Computed values

[r²SCAN] orthorhombic Al2MnWO8(010) (Cmmm), 9.7 Å film: E_vac − E_CBM = 6.3 eV
[LDA] rhombohedral BaSrIn2I6 (R3): E_form = -1.5 eV per atom
[GAM] NiAs-type BaO (P63/mmc), Lu substituting for Ba, 4.17% Lu (remark: doubtful): M_tot per cell = 0.249 μ_B, maximum local spin moment = 0.004 μ_B
[PBEsol+SOC] pyrite-type ZnO2, In_{Zn}, 1 in 16: M_tot per cell = 1 μ_B, maximum local spin moment = 0.395 μ_B, maximum magnitude of the site-projected orbital moment = 0.000 μ_B
[r²SCAN] monoclinic In2Cu2Hf2Se5S (Pm): E_form = -1.0 eV per atom
[PBEsol] MnP-type PtGe(110), 4.7 Å film: electronic DOS in a window of about ±0.2 eV centered on the Fermi energy = 0.455 states/eV per atom
[PBEsol] Sc5Bi4Se (I4/mmm), (110) surface, 11.7 Å film: work function Φ = 4.0 eV
[r²SCAN] YPdGe2 (P21/m), Zr substituting for Y, 1 in 8: electronic DOS in a window of about ±0.4 eV centered on the Fermi energy = 0.325 states/eV per atom